Q: What does r2SCAN meta-GGA give for a neutral Mg vacancy (site 2 of 2) in Zn₂CdMg₂O₅ [Cm] (supercell of 30 atoms)?
A: The mean outward displacement of first-shell atoms from the defect site is 0.222 Å and the maximum host-atom displacement is 0.259 Å.

Task: estimate the r2SCAN+D3(BJ) result for a neutral Na vacancy in sodium borohydride [P4₂/nmc] (supercell of 24 atoms).
Answer: computed widest band gap in the vicinity of the Fermi level 3.906 eV and computed energy of the lowest unoccupied state relative to the highest occupied state 1.498 eV

Task: estimate the MACE-MPA-0+D3(BJ) (machine-learned potential) result for a neutral O vacancy (next to 2 Hf and 1 Sn) in SnHfO₄ [Cmmm] (+3% equibiaxial strain parallel to (001) ({001} of the underlying tetragonal lattice), 24-atom simulation cell, pure elements as reservoirs).
Answer: formation energy E_f 5.21 eV

Q: What does optB88-vdW give for a neutral O vacancy (next to 1 Nb and 2 Sb) in NbSbO₅ [Cc] (28 atoms per supercell, pure elements as reference) (remark: doubtful: it includes the strain energy of another functional's geometry)?
A: The formation energy E_f is 3.24 eV.

Task: estimate the DFT (PBEsol) result for a neutral Se vacancy (site 1 of 3) in Cr₂ZnO₂Se₂ [Cm] (supercell of 28 atoms) (remark: doubtful).
Answer: largest local magnetic moment (spin contribution) 2.873 μ_B

Q: What does DFT (PBE) give for a neutral C vacancy in Ge₄SiC [P3m1] (supercell of 24 atoms)?
A: The near-Fermi-level density of states (DOS, window half-width ≈ 0.4 eV) is 0.190 states/eV per atom.

Q: What does r2SCAN meta-GGA give for the (0001) surface of hcp Pd [P63/mmc] (11.4 Å film)?
A: The electron work function is 5.27 eV.
In the lab, Pd (Fm-3m) shows a work function of 5 eV (photoelectric).

Task: estimate the r2SCAN meta-GGA result for a neutral N vacancy (site 2 of 8) in Zn4Si3GeN8 [P1] (32-atom cell, from the pure elements).
Answer: formation energy E_f 4.42 eV